Computed values

| crystal | symmetry | case | theory | remark | result |
|---|---|---|---|---|---|
| ring-closed CH2CH2CHCHCH adsorbed on the silicon-terminated (10-12) face of TaSi2 | - | - | RPBE//rev-vdW-DF2 | the same calculation in rev-vdW-DF2 missed its lab check | E_f (vs. CH4(g), H2(g)) 5.74 eV |
| GaAs | F-43m | stretched along [210], otherwise unconstrained | DFT (r2SCAN) | - | true stress in tension at 1% strain 1.05 GPa; true stress in tension at 2.5% strain 2.61 GPa; true stress in tension at 5% strain 5.10 GPa; true stress in tension at 7.5% strain 7.32 GPa; true stress in tension at 10% strain 9.30 GPa; true stress in tension at 12.5% strain 11.0 GPa |
| GaN:Lu (8.33 cat%), layered hexagonal structure with the layers fixed flat | - | on a wurtzite-phase (0001) template at +3% epitaxial strain, single quasirandom Ga44Lu4N48 supercell | r²SCAN+rVV10 | not checked against measurements | cell parameter a 3.318 Å; lattice parameter c 4.771 Å |
| native oxide of molybdenum, modeled as amorphous MoO3 with 4.1 OH per nm² | - | reaction [C2H3O2]* + Ru(tmm)(CO)3 → [C2H3O2]Ru(tmm)(CO)2* + CO (Ru(tmm)(CO)3 = tricarbonyl(trimethylenemethane)ruthenium) at a full inhibitor layer of acetic acid (bound by AcOH + OH* → C2H3O2* + H2O; 4.1 per nm²), supercell area 1.46 nm², p_gas = 10 Pa | transition-state theory on r²SCAN+rVV10 | not checked against measurements; a structure isn't fully relaxed; from a constrained structure, not a true saddle; one patch of a glass that a learned potential made; the reference layer relaxed to a lower form; with estimated vibrations | log₁₀ of the net reaction rate per surface site (s⁻¹) at 150 °C, side reactions ignored -15.5; log₁₀ of the net reaction rate per surface site (s⁻¹) at 250 °C, side reactions ignored -12.6; log₁₀ of the net reaction rate per surface site (s⁻¹) at 350 °C, side reactions ignored -10.7 |
| a-InGaZnO (In:Ga:Zn = 2:1:1) | - | O atom (neighbours Ga at 1.83 Å (which has 4 O), In at 2.19 Å (5 O), In at 2.21 Å (6 O), In at 2.58 Å (6 O)), undefected host, quenched structure no. 5 | r²SCAN ΔSCF | not checked against measurements; a learned potential made the glass | O 1s XPS binding energy shift vs. the mean over O atoms in the defect-free film -0.03 eV |
| Ni3Al | Pm-3m | O_i migration, P_O2 = 1 bar, hypothetical dilute solution with compound formation suppressed | RPBE + harmonic transition-state theory on rescaled r²SCAN geometries and vibrations | not checked against measurements; run without spin, though r2SCAN would give the crystal moments | base-10 logarithm of the permeability in atoms per meter per second at 100 °C 7.4; base-10 logarithm of the permeability in atoms per meter per second at 400 °C 12.0; base-10 logarithm of the permeability in atoms per meter per second at 800 °C 14.2 |
| Ta(NH)Br_ad + H_ad → Ta(NH)_ad + HBr_ad on TaN(10-11) (ε phase, N-terminated) | - | - | harmonic transition-state theory on optB88-vdW//rev-vdW-DF2 | the same calculation in rev-vdW-DF2 missed its lab check on barriers; only an estimate, as no saddle converged | log10(kf/s⁻¹) at 200 °C, per site at unit coverages -17.0; log10(kf/s⁻¹) at 300 °C, per site at unit coverages -11.5; log10(kf/s⁻¹) at 400 °C, per site at unit coverages -7.7 |
| CoCl⁻ formation by electron attachment to gas-phase CoFCl with loss of a neutral fluorine atom | - | - | B2GP-PLYP-D3(BJ)//ωB97X-D3(BJ) | not checked against measurements | minimum energy thermochemically required for the reaction at 0 K 3.78 eV |
| non-crystalline Ga-Zn oxide of metal composition Ga:Zn = 5:1 | - | Ga atom (bonded to 5 O; 3.53 Å from the defect) at interstitial H (charge -1; as a hydroxyl; nearest metals Ga at 2.3 Å, Zn at 2.8 Å, Ga at 3.0 Å, Ga at 3.1 Å and Ga at 3.1 Å) | HSE06 on r²SCAN geometries | such values missed their lab check; a learned potential made the glass; metals trap two of the electrons, and in HSE06 such forms are almost never as stable as charge +1 | ⁷¹Ga NMR quadrupolar coupling parameter C_Q 14.7 MHz |
| freestanding (110)-oriented HfO2 thin film 8 cation layers thick, cut from the ferroelectric orthorhombic Pca2_1 phase | - | bare slab, polar direction along c | HSE06 on r²SCAN+rVV10 geometries | this method missed its lab check; the k-mesh can miss a band edge | ionisation energy from the bulk band edge (mean of both faces) 6.92 eV |
| gaseous LaF | - | name: lanthanum monofluoride | ωB97M-V//ωB97X-D3(BJ) | spin-contaminated | multiplicity of the most stable spin state 1 |
| a-InGaZnO (In:Ga:Zn = 4:1:1) | - | O atom (bonded to 3 In and 1 Zn; 3.94 Å from the defect) at an O vacancy holding two H (charge 0; as two H on metals; the missing O was bonded to 4 In; nearest metals In at 2.2 Å, In at 2.2 Å, In at 2.2 Å, In at 2.3 Å and In at 3.7 Å) | LAK on r²SCAN geometries | such values missed their lab check; a learned potential made the glass; includes a lasting rearrangement of the glass | ¹⁷O quadrupolar coupling constant C_Q -2.41 MHz |
| TiN(100) (bare) versus OH-terminated a-SiO2 at 4.1 per nm² | - | initial uptake of bis(ethylbenzene)molybdenum after the inhibitor 3-hexyne (100 Pa; a full layer wherever it stays), p_precursor = 10 Pa | transition-state theory on rev-vdW-DF2//r²SCAN+rVV10 (no better than guessing on published processes) | this method missed its lab check on sticking probabilities; first steps on ideal surfaces, not a film's selectivity; one patch of a glass that a learned potential made; the limits are for a further step that takes 1 s or no time; the slab has a lower form; this approach missed its lab check on selectivity; uptake on SiO2 is rough; uptake on TiN(100) may be too low | lower limit of the base-10 logarithm of the rate of uptake on TiN(100) relative to that on SiO2 at 150 °C -0.6; lower limit of the base-10 logarithm of the rate of uptake on TiN(100) relative to that on SiO2 at 250 °C -0.5; upper estimate of the log10 relative uptake rate, TiN (100) versus SiO2, at 150 °C 1.8; upper estimate of the log10 relative uptake rate, TiN (100) versus SiO2, at 250 °C 4.1 |
| gas-phase ion-pair formation e⁻ + PhOMe → C7H7O⁺ (SMILES [CH2]Oc1ccccc1) + H⁻ + e⁻ | - | parent molecule: anisole | B2GP-PLYP-D3(BJ)//ωB97X-D3(BJ) | not checked against measurements | minimum energy thermochemically required for the reaction at 0 K 10.41 eV |
| Y-doped wurtzite GaN with Y on 16.7% of cation sites | - | (0001) film, +3% biaxial strain, one Ga40Y8N48 SQS, single-domain | DFT (PBEsol) | not checked against measurements | e33 1.91 C m⁻²; e31 -0.34 C m⁻²; e15 -0.16 C m⁻²; substrate-clamped piezoelectric coefficient (e31,f) -1.12 C m⁻² |
| a-InGaZnO (In:Ga:Zn = 10:1:1) | - | O atom (bonded to 4 In at 2.07 to 2.41 Å), undefected host, quenched structure no. 3 | HSE06 on r²SCAN geometries | such values missed their lab check; a learned potential made the glass | ¹⁷O quadrupolar coupling constant C_Q 3.88 MHz |
| gas-phase dissociation AlH2Me → AlH2 + CH3 | - | - | B2GP-PLYP-D3(BJ)//ωB97X-D3(BJ) | not checked against measurements | BDE at 0 K 3.43 eV |
| an extra Li atom in amorphous AlN | - | Fermi level at mid-gap | r²SCAN+rVV10 on r²SCAN geometries | not checked against measurements; a learned potential made the glass | ground-state charge state 1 e |
| Si | - | As interstitial defect (As_i), charge 0, spin 1/2, about Cs symmetry, nucleus: Si with 4 Si at 2.31 to 2.38 Å, 2.83 Å from the atom with the most spin, mean of 2 alike | hybrid DFT (HSE06) | the isotropic part lacks core polarization | isotropic HFCC of ²⁹Si -25.3 MHz; anisotropic part b of the silicon-29 hyperfine interaction (where A∥ = a + 2b) -1.48 MHz |
| antipolar o-ZrO2 (Pbca) with 12.5% Fe cation substitution compensated by 3.12% vacancies on the O sublattice | - | unstressed, disorder represented by a single Zr28Fe4O62 quasirandom cell | r²SCAN+rVV10 | - | cell volume normalized per cation site 33.23 Å³; M_tot per cell (spin only, FM start) 20 Bohr magnetons |
| dissociation of adsorbed CHCHCO into adsorbed CCHCO and H on Ni(111) | - | - | rev-vdW-DF2 | - | carbon-hydrogen distance in the activated complex (bond being broken) 1.78 Å; TS imaginary mode frequency with a frozen slab (absolute value) 712 1/cm; net Bader charge of the adsorbate at the transition state -0.87 e; ZPVE correction to the forward barrier height -0.13 eV |
| gaseous CH2F2 | - | name: difluoromethane | PBE0-D3(BJ)//ωB97X-D3(BJ) | - | IP_vert 12.98 eV; adiabatic IE 12.24 eV |
| gaseous NiO | - | name: nickel monoxide | ωB97M-V//ωB97X-D3(BJ) | the double hybrid and the other functionals disagree | adiabatic IE 9.08 eV |
| the reaction Al(Me-amd)I* → AlI* + Me-amd* on Al/Ir-terminated IrAl(110) | - | Me-amd: N,N'-dimethylacetamidinate | optB88-vdW//rev-vdW-DF2 | the same calculation in rev-vdW-DF2 missed its lab check; DFT didn't follow the whole path; the top lies below the separated reactants or products | activation barrier relative to the adsorbed reactant 0.47 eV |
| gaseous SeOF2⁻ | - | doublet, anion of: difluorooxoselenium | ωB97X-D3(BJ) | - | interatomic distance d(Se-O) 1.625 Å; centre-to-ligand Se–F distance 1.946 Å; θ_F-Se-F 169 deg; smallest F–Se–O bond angle 95 deg; ∠(F–Se–O)_max 96 deg |
| PtSi | Pnma | freestanding 1.12-nm-thick (100)-oriented thin film, 16-atomic-layer slab, Si-terminated on both sides, unrelaxed spacing of 0.96 Å to the subsurface Pt layer | PBEsol + non-self-consistent spin-orbit coupling on rescaled r²SCAN geometries | - | Fermi-level DOS per atom 0.222 states/(eV atom) |
| α-quartz SiO2 | - | Li interstitial defect (Li_i), M_tot = 1 μ_B at q = 0, M_tot = 0 μ_B at q = -1 | DFT (r2SCAN) | one charge is never the lowest (negative U); one vibration describes it poorly; such values missed their lab check | Huang–Rhys factor on the q = 0 potential energy surface, starting from the q = -1 structure 33; accepting-mode phonon energy ħΩ for charge state 0, along the 0/-1 configuration coordinate 59 meV; accepting-mode phonon energy ħΩ for charge state -1, along the 0/-1 configuration coordinate 39 meV; emission linewidth at 0 K for hole capture by the -1 charge state 0.57 eV |
| MoO2(NH2)Br* + H* → MoO2(NH2)* + HBr* on the Mo/N-terminated β-Mo2N(001) surface | - | - | harmonic transition-state theory on optB88-vdW//rev-vdW-DF2 | the same calculation in rev-vdW-DF2 missed its lab check on barriers; the program warned about an electronic state; probably too high; no saddle, and the path may rise further | log10(kf/s⁻¹) at 200 °C, per site at unit coverages -11.5; log10(kf/s⁻¹) at 300 °C, per site at unit coverages -6.9; log10(kf/s⁻¹) at 400 °C, per site at unit coverages -3.7 |
| a parallel bilayer of MoSe2 on WSe2 in AbA BcB stacking | - | sites lettered from the bottom, anions in capitals, strained to a common lattice | r²SCAN+rVV10 | not checked against measurements | zone-center VBM energy with the top-side vacuum level set to zero -5.338 eV; layer-projected weight of the valence band maximum (VBM) on layer 1 from the bottom 56 %; layer-projected weight of the valence band maximum (VBM) on layer 2 from the bottom 44 %; conduction band edge at K with respect to the vacuum level above the slab -4.006 eV; share of the CBM partial charge density in layer 1 from the bottom 0.00 %; share of the CBM partial charge density in layer 2 from the bottom 100 % |
| polar Pca2₁ phase of HfO2 with 3.12 cat.% Y and 3.12 cat.% Ta | - | unstressed, disorder represented by a single Hf30YTaO64 quasirandom cell | r²SCAN+rVV10 | - | CN_eff(Y) 6.8; average bond length lav of Y 2.255 Å; CN_eff(Hf) 6.8; average bond length lav of Hf 2.131 Å; CN_eff(Ta) 6.6; average bond length lav of Ta 2.046 Å |
| OH-containing amorphous SiO2 (OH/Si molar ratio 1/6, cell composition Si36O75H6) | - | reaction Si-OH + NH3 → Si-NH2 + H2O of one molecule with one Si-OH bond, attack at Si with 4 O nearest neighbors, breaking a typical 1.61 Å bond to O, which has 1 H and 1 Si as neighbors and a bond angle of 119° | transition-state theory on r²SCAN+rVV10 | not checked against measurements; the glass is a bond-switching model; no tunnelling or back reaction | log10 prefactor (s⁻¹, incl. ZPE term, 25 °C) 14.5; decadic logarithm of the rate coefficient in s⁻¹ for a molecule in the site neighbouring the bond at 400 °C 0.9; log₁₀ of the pseudo-first-order rate constant per bond in s⁻¹, in equilibrium with gas at 1 bar and 400 °C -4.6; log10 prefactor (s⁻¹, incl. ZPE term, 400 °C) 13.7; decadic logarithm of the rate coefficient in s⁻¹ for a molecule in the site neighbouring the bond at 900 °C 6.1; log₁₀ of the pseudo-first-order rate constant per bond in s⁻¹, in equilibrium with gas at 1 bar and 900 °C -0.2 |
| Y(HO2)2(H2O)5+ + HO2- = Y(HO2)3(H2O)3 + 2 H2O (in aqueous solution) | - | ligand, in any protonation state: peroxide | PBE0-D3(BJ)/SMD//B3LYP-D4 with 12 explicit outer waters | the same calculation in ωB97M-V/SMD missed its lab check; the method's mean absolute error on like measurements is 2.2 log units | log10 of the complex formation constant at 25 °C 5.9 |